Computed values

Task: estimate the PBEsol on HSE06 bands with spin–orbit coupling result for S2 Se1 Zn3 (R3m, No. 160).
Answer: electron mobility averaged over all directions at 300 K 473.7 cm²/(V s), basal-plane component of the electron mobility tensor at 300 K 468.9 cm²/(V s), c-axis electron mobility at 300 K 483.1 cm²/(V s), mean electron mobility in the plane of strain at 300 K 468.9 cm²/(V s), μ<sub>e</sub>,⊥(300 K) along the strain-plane normal 483.1 cm²/(V s) and isotropically averaged hole mobility (T = 300 K) 51.19 cm²/(V s)

Task: estimate the PBEsol on HSE06 bands with spin–orbit coupling result for zinc-blende GaAs (F-43m).
Answer: electron mobility averaged over all directions at 300 K 9324 cm²/(V s), electron mobility along the stress direction at 300 K 9324 cm²/(V s), average electron mobility perpendicular to the stress at 300 K 9324 cm²/(V s), isotropically averaged hole mobility (T = 300 K) 413.5 cm²/(V s), hole mobility parallel to the applied stress at 300 K 413.5 cm²/(V s) and average μ<sub>h</sub> normal to the stress axis at 300 K 413.5 cm²/(V s)
In the lab, it shows an electron mobility of 8500 cm²/(V s) (cubic, 300 K) and a hole mobility of 400 cm²/(V s) (bulk).